Simulation summary

Task: estimate the PBE+D3(BJ) result for Cs5RbF6 in P-3m1.
Answer: theoretical bandgap 5.40 eV